First-principles data

[r2SCAN] α-quartz silicon dioxide [P3221], Zr atom occupying a Si lattice site paired with a vacant Si site, spin state with total moment 1 μB for defect charge -1 and 0 μB for defect charge -2 (remark: the same atoms are lower as another defect; it has rearranged away from the named sites; such energies were too low in their lab check): vertical emission energy if radiative (electron capture at charge -1) = 1.51 eV, vertical photoionization energy (electron release from charge -2) = 4.54 eV, vertical emission energy if radiative (hole capture at charge -2) = 2.07 eV, vertical photoionization energy (hole release from charge -1) = 5.10 eV
[harmonic transition-state theory on r2SCAN+rVV10//rev-vdW-DF2] bond cleavage in CoCl2* yielding CoCl* and Cl* on the Co/Si-terminated (100) facet of CoSi decorated with Si adatoms at 13.7 nm⁻², supercell area of 1.17 nm² (remark: the same calculation in rev-vdW-DF2 missed its lab check on clean surfaces' barriers; the surface itself rearranges; the layer rearranges into a higher form than its reference, and a lower one may exist; the saddle has no imaginary mode on a rigid slab; the slab's lower magnetic state isn't used): log10 of the backward rate constant in s⁻¹ (300 °C, per site at unit coverages) = 3.9
[TASK] zinc substituting for aluminum near the interface of amorphous Al2O3 on amorphous InGaZnO4, layer: amorphous Al2O3, distance from interface 1: 0.9 Å, bonded atoms: 4 O (remark: one site in one model; one charge is only metastable; the glass itself may hold the carrier; includes a wider rearrangement of the stack; not converged with the cell's size; the same calculation in HSE06 missed its lab check): transition level above valence band of amorphous InGaZnO4 (0/-1) = 0.16 eV
[harmonic transition-state theory on RPBE//rev-vdW-DF2] Al(C2H5)(CH3)* splitting into Al(C2H5)* and CH3* on the (110) facet of D0₂₃-ZrAl3, Al-terminated: log10 of the forward rate constant in s⁻¹ (200 °C) = 12.3, log10 of the forward rate constant in s⁻¹ (300 °C) = 12.2, log10 of the forward rate constant in s⁻¹ (400 °C) = 12.2, log10 of the backward rate constant in s⁻¹ (300 °C, per site at unit coverages) = 9.6
[ωB97M-V/SMD//B3LYP-D4] aqueous oxidation of the Si-H bond of SiH-H on an edge of a ten-atom cage cut from silicon and capped with H, as on a (100) face (a cluster model of silicon) by H2SO5, +3 explicit H2O, [preassociated etchant] = 1 M, one-step oxidation (remark: this method missed its lab check; the change with temperature is unreliable; B3LYP-D4 and ωB97M-V disagree, so the saddle may be misplaced; probably too high, as this functional overestimates saddles with a long O-O bond): Gibbs energy barrier at 80 °C (largest rise from the reactants or any minimum reached first) = 149.8 kJ/mol, log10 of the Eyring rate per bond in s⁻¹ (80 °C, 1 mol/L of preassociated etchant) = -9.3, Gibbs energy barrier at 130 °C (largest rise from the reactants or any minimum reached first) = 158.8 kJ/mol, log10 of the Eyring rate per bond in s⁻¹ (130 °C, 1 mol/L of preassociated etchant) = -7.6
[PBEsol on HSE06 geometries] diamond-cubic germanium [Fd-3m], Cu on a lattice site, at the measured lattice, charge -1, spin 1, about C3v symmetry, nucleus: Ge with 1 Cu at 2.35 Å and 3 Ge at 2.44 to 2.46 Å, 2.35 Å from the atom with the most spin, mean of 3 alike (remark: the ground state is unsure; probably depends on the cell's size; sensitive to the k-mesh; the isotropic part lacks core polarization): isotropic ⁷³Ge hyperfine coupling a = -22.0 MHz, axial ⁷³Ge hyperfine coupling b (A∥ = a + 2b) = -2.96 MHz
[PBEsol on HSE06 geometries] monoclinic hafnia [P21/c], S atom occupying an O lattice site paired with interstitial Cu, charge +2, spin 1/2, on the O site with 3 Hf at a mean 2.08 Å, about C1 symmetry, nucleus: Hf with 7 O at 2.04 to 2.20 Å, 3.0 Å from the atom with the most spin: net spin on the atom (in its Voronoi cell) = 0.000 electrons
[r2SCAN+rVV10] a free-standing (101) film of 6 cation layers cut from tetragonal (P42/nmc) ZrO2, indexed on a 3.6 × 3.6 × 5.2 Å cell, bare, doped with 1 Ce for Zr per 45 Å² cell, dopants in the outermost cation layer (remark: not checked against measurements): solution energy (taking up fluorite CeO2 and giving off monoclinic ZrO2) = -0.639 eV per Ce, change on doping in the vacuum-level step (face near the dopants minus far face) = -0.35 eV